First-principles data

| Crystal | Space group | Functional | Electronic DOS in a window of about ±0.4 eV centered on the Fermi energy [states/eV per atom] |
|---|---|---|---|
| La2PtPdP2 | P-6m2 | r2SCAN | 0.331 |